* S4 Sn1 Sr3 (space group No. 217): HSE06 calculated lowest direct bandgap 1.58 eV